Simulation summary

amorphous In-Zn oxide (In:Zn = 1:5), O atom (of those within 4 Å) whose 1s level changes most at an O vacancy (charge +2) / r2SCAN with a full core hole (remark: such values missed their lab check; a learned potential made the glass; some sites aren't minima in HSE06; some sites include a lasting rearrangement of the glass) / O K-edge onset (σ = 0.25 Mb, 1 eV broadening, calibrated to expt. ZnO peak, avg. of 25 sites) 531.74 eV / lowest O K-edge XAS onset energy among 25 sites (at a cross section of 0.25 Mb, broadened by 1 eV, aligned to the experimental ZnO peak) 530.27 eV / upper end of the range of oxygen K-edge onsets across 25 sites (defined at 0.25 Mb, 1 eV spectral broadening, energy axis calibrated with the measured ZnO peak) 532.29 eV / 1σ scatter of the O K-edge XAS onset over 25 sites 0.42 eV / average O K-edge XAS onset for the 3 atoms with 2 In and 2 Zn nearest neighbors (σ_abs = 0.25 Mb, 1 eV broadening, calibrated against the measured peak of ZnO) 531.57 eV / average O K-edge XAS onset for the 11 atoms with 1 In and 3 Zn nearest neighbors (σ_abs = 0.25 Mb, 1 eV broadening, calibrated against the measured peak of ZnO) 531.60 eV
a-InZnO (In:Zn = 2:1), O atom (neighbours In at 2.12 Å (which has 5 O), In at 2.16 Å (6 O), In at 2.18 Å (5 O), In at 2.24 Å (5 O)), defect-free, quenched sample 2, 1 eV broadening, energy scale calibrated to ZnO's measured peak / LAK with a full core hole on r2SCAN geometries (remark: such values missed their lab check; a learned potential made the glass) / O K-edge absorption onset at a cross section of 0.25 Mb 531.74 eV / O K-edge XAS centroid (528–548 eV) 538.35 eV / photon energy of the 1st of 3 absorption maxima at the oxygen K edge 533.4 eV / hν at the 2nd of 3 O K-edge absorption maxima 539.2 eV / energy of the 3rd of 3 peaks in the O K-edge XAS spectrum 541.8 eV
amorphous form of Ga2O3, O atom (neighbours Ga at 1.91 Å (which has 5 O), Ga at 1.93 Å (5 O), Ga at 1.94 Å (5 O)), defect-free, quenched sample 5, 1 eV broadening, energy scale calibrated to ZnO's measured peak / LAK with a full core hole on r2SCAN geometries (remark: such values missed their lab check; a learned potential made the glass) / O K-edge absorption onset at a cross section of 0.25 Mb 532.47 eV / O K-edge XAS centroid (528–548 eV) 539.08 eV / photon energy of the 1st of 4 absorption maxima at the oxygen K edge 534.5 eV / hν at the 2nd of 4 O K-edge absorption maxima 540.2 eV / energy of the 3rd of 4 peaks in the O K-edge XAS spectrum 542.3 eV / energy position of peak 4 of 4 in the O K-edge X-ray absorption near-edge structure 547.0 eV
a-InGaO (In:Ga = 2:1), O atom (neighbours In at 2.12 Å (which has 6 O), In at 2.15 Å (3 O), In at 2.19 Å (6 O); 3.67 Å from the defect) at an O vacancy (charge 0; the missing O was bonded to 4 In; nearest metals In at 1.8 Å, In at 2.1 Å, In at 2.3 Å, In at 2.7 Å and Ga at 3.7 Å), 1 eV broadening, energy scale calibrated to ZnO's measured peak / r2SCAN with half a core hole (remark: such values missed their lab check; a learned potential made the glass) / O K-edge absorption onset at a cross section of 0.25 Mb 530.72 eV / O K-edge XAS centroid (528–548 eV) 538.11 eV / photon energy of the 1st of 3 absorption maxima at the oxygen K edge 532.5 eV / hν at the 2nd of 3 O K-edge absorption maxima 538.4 eV / energy of the 3rd of 3 peaks in the O K-edge XAS spectrum 543.9 eV
amorphous 1:3:2 indium-gallium-zinc oxide, O atom (neighbours Ga at 1.87 Å (which has 4 O), Zn at 1.88 Å (3 O), In at 2.07 Å (5 O); 3.83 Å from the defect) at an O vacancy (charge 0; the missing O was bonded to 2 In, 1 Ga and 1 Zn; nearest metals In at 1.8 Å, Zn at 1.9 Å, In at 2.3 Å, Zn at 3.2 Å and Ga at 3.2 Å), 1 eV broadening, energy scale calibrated to ZnO's measured peak / r2SCAN with half a core hole (remark: such values missed their lab check; a learned potential made the glass; includes a lasting rearrangement of the glass) / O K-edge absorption onset at a cross section of 0.25 Mb 531.99 eV / O K-edge XAS centroid (528–548 eV) 539.17 eV / photon energy of the 1st of 5 absorption maxima at the oxygen K edge 533.7 eV / hν at the 2nd of 5 O K-edge absorption maxima 537.7 eV / energy of the 3rd of 5 peaks in the O K-edge XAS spectrum 539.2 eV / energy position of peak 4 of 5 in the O K-edge X-ray absorption near-edge structure 544.0 eV
amorphous 4:2:3 indium-gallium-zinc oxide, O atom (of a hydroxyl; neighbours Zn at 1.98 Å (which has 4 O), In at 2.17 Å (5 O), In at 2.58 Å (5 O); H at 0.982 Å; 0.98 Å from the defect) at interstitial H (charge +1; as a hydroxyl; nearest metals Zn at 2.5 Å, In at 2.6 Å, In at 2.9 Å, In at 3.1 Å and Ga at 3.2 Å), 1 eV broadening, energy scale calibrated to ZnO's measured peak / LAK with a full core hole on r2SCAN geometries (remark: such values missed their lab check; a learned potential made the glass) / O K-edge absorption onset at a cross section of 0.25 Mb 533.29 eV / O K-edge XAS centroid (528–548 eV) 539.13 eV / photon energy of the 1st of 2 absorption maxima at the oxygen K edge 534.9 eV / hν at the 2nd of 2 O K-edge absorption maxima 537.8 eV
amorphous InGaZnO4 of low density (5.24 g/cm³), O atom (neighbours Ga at 1.84 Å (which has 4 O), Zn at 1.85 Å (3 O), Zn at 1.90 Å (3 O); 2.82 Å from the defect) at an O vacancy (charge 0; the missing O was bonded to 1 In and 3 Zn; nearest metals Zn at 1.8 Å, In at 1.9 Å, Zn at 2.3 Å and Zn at 2.7 Å), 1 eV broadening, energy scale calibrated to ZnO's measured peak / LAK with a full core hole on r2SCAN geometries (remark: such values missed their lab check; a learned potential made the glass) / O K-edge absorption onset at a cross section of 0.25 Mb 532.08 eV / O K-edge XAS centroid (528–548 eV) 538.65 eV / photon energy of the 1st of 4 absorption maxima at the oxygen K edge 534.6 eV / hν at the 2nd of 4 O K-edge absorption maxima 540.7 eV / energy of the 3rd of 4 peaks in the O K-edge XAS spectrum 543.0 eV / energy position of peak 4 of 4 in the O K-edge X-ray absorption near-edge structure 545.4 eV
amorphous 1:4:1 indium-gallium-zinc oxide, O atom (neighbours Ga at 1.91 Å (which has 5 O), Ga at 1.97 Å (6 O), Ga at 2.02 Å (5 O), Zn at 2.17 Å (5 O)), defect-free, quenched sample 7, 1 eV broadening, energy scale calibrated to ZnO's measured peak / r2SCAN with half a core hole (remark: such values missed their lab check; a learned potential made the glass) / O K-edge absorption onset at a cross section of 0.25 Mb 532.49 eV / O K-edge XAS centroid (528–548 eV) 539.51 eV / photon energy of the 1st of 2 absorption maxima at the oxygen K edge 535.4 eV / hν at the 2nd of 2 O K-edge absorption maxima 540.5 eV
amorphous 3:2:1 indium-gallium-zinc oxide, O atom (neighbours In at 2.09 Å (which has 5 O), In at 2.17 Å (6 O), In at 2.28 Å (6 O), In at 2.42 Å (6 O)), defect-free, quenched sample 1, 1 eV broadening, energy scale calibrated to ZnO's measured peak / r2SCAN with a full core hole (remark: such values missed their lab check; a learned potential made the glass) / O K-edge absorption onset at a cross section of 0.25 Mb 531.19 eV / O K-edge XAS centroid (528–548 eV) 538.28 eV / photon energy of the 1st of 3 absorption maxima at the oxygen K edge 532.8 eV / hν at the 2nd of 3 O K-edge absorption maxima 539.8 eV / energy of the 3rd of 3 peaks in the O K-edge XAS spectrum 547.4 eV
amorphous Ga-Zn oxide (Ga:Zn = 1:2), hydroxyl's O at interstitial H (charge +1) / LAK with a full core hole on r2SCAN geometries (remark: such values missed their lab check; a learned potential made the glass; most sites include a lasting rearrangement of the glass) / O K-edge onset (σ = 0.25 Mb, 1 eV broadening, calibrated to expt. ZnO peak, avg. of 27 sites) 533.73 eV / lowest O K-edge XAS onset energy among 27 sites (at a cross section of 0.25 Mb, broadened by 1 eV, aligned to the experimental ZnO peak) 533.17 eV / upper end of the range of oxygen K-edge onsets across 27 sites (defined at 0.25 Mb, 1 eV spectral broadening, energy axis calibrated with the measured ZnO peak) 534.32 eV / 1σ scatter of the O K-edge XAS onset over 27 sites 0.31 eV / average O K-edge XAS onset for the 7 atoms with 1 Ga and 1 Zn nearest neighbors (σ_abs = 0.25 Mb, 1 eV broadening, calibrated against the measured peak of ZnO) 533.76 eV / average O K-edge XAS onset for the 6 atoms with 1 Ga and 2 Zn nearest neighbors (σ_abs = 0.25 Mb, 1 eV broadening, calibrated against the measured peak of ZnO) 533.87 eV
a-InZnO (In:Zn = 1:3), O atom (neighbours Zn at 1.93 Å (which has 4 O), Zn at 1.97 Å (4 O), In at 2.15 Å (5 O), In at 2.24 Å (6 O)), defect-free, quenched sample 6, 1 eV broadening, energy scale calibrated to ZnO's measured peak / LAK with a full core hole on r2SCAN geometries (remark: such values missed their lab check; a learned potential made the glass) / O K-edge absorption onset at a cross section of 0.25 Mb 532.35 eV / O K-edge XAS centroid (528–548 eV) 538.11 eV / energy position E_max of the only O K-edge XAS maximum 534.6 eV
a-GaZnO (Ga:Zn = 1:1), O atom (neighbours Ga at 1.85 Å (which has 4 O), Ga at 1.96 Å (5 O), Zn at 2.01 Å (4 O), Ga at 2.18 Å (5 O)), defect-free, quenched sample 5, 1 eV broadening, energy scale calibrated to ZnO's measured peak / r2SCAN with a full core hole (remark: such values missed their lab check; a learned potential made the glass) / O K-edge absorption onset at a cross section of 0.25 Mb 532.73 eV / O K-edge XAS centroid (528–548 eV) 538.82 eV / photon energy of the 1st of 3 absorption maxima at the oxygen K edge 534.9 eV / hν at the 2nd of 3 O K-edge absorption maxima 540.0 eV / energy of the 3rd of 3 peaks in the O K-edge XAS spectrum 544.0 eV